First-principles data

transition-state theory on optB88-vdW//r²SCAN+rVV10 predicts that the reaction C5H9O2* → C5H9O* + O* at a full inhibitor layer of pivalic acid (bound by tBuCOOH → C5H9O2* + ½ H2; 3.8 per nm²) on clean (0001) facet of Ru (simulation cell cross-section 1.57 nm²) (remark: r2SCAN+rVV10 missed its lab check on layers' densities and losses; faster ways of decomposing weren't searched; the loss may only thin the layer; the product can fall back, so it assumes a further step that takes 1 s; the products may lie far above their lowest places; with estimated vibrations) has a log10 of the site-normalised net rate (s⁻¹) at 150 °C, parallel reactions not considered of -4.8, a log10 of the site-normalised net rate (s⁻¹) at 250 °C, parallel reactions not considered of -4.0, a log10 of the site-normalised net rate (s⁻¹) at 350 °C, parallel reactions not considered of -3.4 and a log10 of the site-normalised net rate (s⁻¹) at 450 °C, parallel reactions not considered of -2.9.
transition-state theory on rev-vdW-DF2//r²SCAN+rVV10 predicts that the reaction O-[C3H9Si]* + HfCl4 → O-HfCl3* + [C3H9Si]Cl at a full inhibitor layer of (dimethylamino)trimethylsilane (bound by SiMe3(NMe2) + H* → SiC3H9* + C2H7N; 3.1 per nm²) on hydroxylated m-HfO₂(-111) (2.3 terminal OH/nm², 2.3 bridging OH/nm²) (A = 1.31 nm², P = 10 Pa) (remark: not checked against measurements; a higher saddle may lie on the way; with estimated vibrations) has a log10 of the site-normalised net rate (s⁻¹) at 150 °C, parallel reactions not considered of -30.3, a log10 of the site-normalised net rate (s⁻¹) at 250 °C, parallel reactions not considered of -24.8 and a log10 of the site-normalised net rate (s⁻¹) at 350 °C, parallel reactions not considered of -21.1.